CoNiCuAl2 (P3m1), [0001], [1-100] shear strain component = +1.5% | HSE06 | electronic DOS in a window of about ±0.2 eV centered on the Fermi energy 0.373 states/eV per atom | strain energy 0.437 meV per atom | τ 0.719 GPa
SbSeCl (R3m) | HSE06+D3(BJ) | calculated minimum direct band gap 1.467 eV
PtCu (P4/nmm) | SG4 | product of resistivity and electron mean free path in the ab plane 6.011 10⁻¹⁶ Ω m² | ρ0λ along c 12.88 10⁻¹⁶ Ω m²
ScNi4Cu (F-43m), pressurized to 4 GPa | HSE06 | volume per atom 12 Å³ per atom
ordered Zn1.5Cd0.5GaPN4 (P1) | HSE06 | min. optical phonon freq. at Γ (imag. as negative) 108.9 cm⁻¹
IrAsTe (Pmn21), +2% biaxial strain in the (100) plane, other dimensions held | SevenNet-0 (machine-learned potential) (remark: without LO-TO splitting) | ω_max(Γ) 200 cm⁻¹
YZn3Ru2 (Cmmm), fixed YZn3Co2 cell | PBEsol | min. optical phonon freq. at Γ (imag. as negative) 70.73 cm⁻¹
K2AuAgS2 (C2/m) | r²SCAN | calculated minimum direct band gap 1.972 eV
RbCl2F (P4/mmm) | B3LYP | calculated minimum direct band gap 4.245 eV | isotropic shear modulus μ (Hill approximation) 4.49 GPa | Hill Young's modulus EH 12.31 GPa | elastic tensor component C11 27.58 GPa | elastic tensor component C12 9.27 GPa | elastic tensor component C13 5.75 GPa
Ta2RuNi (P4/mmm) | BEEF-vdW | electronic DOS in a window of about ±0.2 eV centered on the Fermi energy 0.896 states/eV per atom | average vF 4.599 10⁵ m/s
ordered In0.5Ga0.25Al0.25Se (C2), +3% (001) biaxial strain | r²SCAN | cell parameter a 10.20 Å | b-axis lattice constant 8.923 Å | length of lattice vector c 7.151 Å | ρ_calc 4.678 g/cm3 | average nearest-neighbor distance 2.594 Å | min. Ga–1NN distance 2.421 Å
vacancy-ordered double perovskite Rb2SnCl6 | r²SCAN | E_f -1.8 eV atom⁻¹ [lab value: formation enthalpy -1529 kJ/mol (single crystal, 298 K)]
NbWSiC3 (P3m1), biaxially strained by +1.6% in the (10-10) plane, cell otherwise fixed | r2SCAN+SOC | calculated electronic band gap 0.0 eV
O1-NiO2 (P-3m1), +1.6% axial strain along [1-100] at fixed cross-section | r2SCAN+D3(BJ) (remark: without LO-TO splitting) | ω_max(Γ) 673 cm⁻¹
Cd2ZnS3 (P63mc) | PBEsol0 | calculated electronic band gap 2.9 eV
AgInTe2 (I-42d), pressurized to 2 GPa | HSE06 | min. optical phonon freq. at Γ (imag. as negative) 26.62 cm⁻¹